According to ωB97M-V//r2SCAN+rVV10, W(NtBu)2(NMe2)2 adsorbed on bare α-quartz SiO2(0001), closed by siloxane bridges (molecular adsorption, coverage 0.70 nm⁻²) (remark: not checked against measurements) has an adsorption energy (negative if bound) of -0.83 eV.
At the RPBE-D3//r2SCAN+rVV10 level, atomic Cl adsorbed on fluorinated rutile GeO2(110), with 5.6 terminal F and 5.6 bridging F per nm² (surface coverage 0.93 /nm²) (remark: not checked against measurements; depends on the slab's thickness) shows an adsorption energy (negative if bound) of -0.15 eV and an adsorption energy (against half a free Cl2 molecule) of 1.15 eV.
According to r2SCAN+rVV10//rev-vdW-DF2, CH3C(CH2)NH2* on Co(0001) (remark: the same calculation in rev-vdW-DF2 missed its lab check) has an adsorption energy (negative if bound) of -1.63 eV and a formation energy (against CH4(g), NH3(g) and H2(g)) of 2.02 eV.
According to RPBE-D3//r2SCAN+rVV10, atomic F adsorbed on chlorinated α-Al2O3(0001), with 5.1 terminal Cl and 5.1 bridging OH per nm² (surface coverage 0.73 /nm²) (remark: not checked against measurements; distant slab atoms move, so it may depend on the cell's size; at best metastable, as a reacted form is lower in r2SCAN+rVV10) has an adsorption energy (negative if bound) of -1.97 eV and an adsorption energy (against half a free F2 molecule) of -0.99 eV.
According to RPBE, CO on clean Al(111) (molecular adsorption, coverage 0.91 nm⁻²) (remark: the same calculation in r2SCAN+rVV10 missed its lab check) has an adsorption energy (negative if bound) of -0.23 eV.
At the RPBE-D3//r2SCAN+rVV10 level, SiMe3(OMe) adsorbed on bare anatase TiO2(101) (molecular adsorption, coverage 0.86 nm⁻²) (remark: not checked against measurements) shows an adsorption energy (negative if bound) of -0.99 eV.
At the r2SCAN+rVV10//rev-vdW-DF2 level, Al(CH3)3* on Mo(321) (remark: the same calculation in rev-vdW-DF2 missed its lab check; some starts fell apart, so it may be short-lived) shows an adsorption energy (negative if bound) of -2.84 eV and a formation energy (against Al(s), CH4(g) and H2(g)) of -0.66 eV.
According to HSE06-D3//r2SCAN+rVV10, adsorbed CF4 on a fluorinated monoclinic HfO2 (-111) surface carrying 18.3 F atoms per nm² (molecular adsorption, coverage 0.76 nm⁻²) (remark: not checked against measurements; the surface is metastable, as it has a lower form) has an adsorption energy (negative if bound) of -0.20 eV.
According to rev-vdW-DF2, SiI3N(C(CH3)(NCH3))(CH3) adsorbed on Si-terminated NiSi2(111) (remark: this method missed its lab check; a lower, chelated state may have been missed) has an adsorption energy (negative if bound) of -0.67 eV and a formation energy (against CH4(g), NH3(g), SiH4(g), HI(g) and H2(g)) of 1.16 eV.
According to RPBE, atomic O adsorbed on bare Ta(110) (coverage 0.81 per nm²) (remark: the same calculation in r2SCAN+rVV10 missed its lab check) has an adsorption energy (negative if bound) of -7.58 eV and an adsorption energy (against half a free O2 molecule) of -4.68 eV.
According to r2SCAN+rVV10//rev-vdW-DF2, Al(Me-amd)Cl2 adsorbed on Al/Rh-terminated RhAl(110) (Me-amd: N,N'-dimethylacetamidinate) (remark: the same calculation in rev-vdW-DF2 missed its lab check) has an adsorption energy (negative if bound) of -2.07 eV and a formation energy (against Al(s), CH4(g), NH3(g), HCl(g) and H2(g)) of -0.67 eV.
According to r2SCAN+rVV10, H2O at the mono-F-terminated Si(111) surface, one F per topmost Si (molecular adsorption, coverage 0.87 nm⁻²) (remark: not checked against measurements; an idealized termination) has an adsorption energy (negative if bound) of -0.29 eV.
At the RPBE//rev-vdW-DF2 level, WOBr* on W(110) (remark: the same calculation in rev-vdW-DF2 missed its lab check) shows an adsorption energy (negative if bound) of -5.41 eV and a formation energy (against W(s), HBr(g), H2O(g) and H2(g)) of -2.07 eV.
At the RPBE//rev-vdW-DF2 level, TiF4 adsorbed on the (131) surface of C54-phase TiSi2 with mixed Si/Ti termination (lattice parameters a < b < c) (remark: the same calculation in rev-vdW-DF2 missed its lab check; some starts fell apart, so it may be short-lived) shows an adsorption energy (negative if bound) of -1.59 eV and a formation energy (against Ti(s), HF(g) and H2(g)) of -7.28 eV.
According to ωB97M-V//r2SCAN+rVV10, Cl2 on the fully Si–H terminated 4H-SiC(0001) surface (molecular adsorption, coverage 1.02 nm⁻²) (remark: not checked against measurements) has an adsorption energy (negative if bound) of -0.13 eV.
At the vdW-DF2 level, OH on clean Pt(111) (molecular adsorption, coverage 0.94 nm⁻²) (remark: the same calculation in r2SCAN+rVV10 missed its lab check) shows an adsorption energy (negative if bound) of -2.14 eV.